According to transition-state theory on rev-vdW-DF2//r²SCAN+rVV10 (no better than guessing on published processes), the initial uptake of bis(N,N'-diisopropylacetamidinato)cobalt with no inhibitor on clean TiN(100) slab versus an a-Si3N4 slab with mixed termination (4.3 NH2 + 4.3 NH per nm²) (precursor partial pressure 10 Pa) (remark: this method missed its lab check on sticking probabilities; first steps on ideal surfaces, not a film's selectivity; one patch of a glass that a learned potential made; the limits are for a further step that takes 1 s or no time; the slab has a lower form; this approach missed its lab check on selectivity; uptake on Si3N4 may be too high; uptake on TiN(100) may be too high) has a log₁₀ of uptake rate on TiN(100) over Si3N4 (lower limit, 350 °C) of -6.7 and an upper limit of log10 of the uptake rate on TiN(100) over that on Si3N4 at 350 °C of 4.3.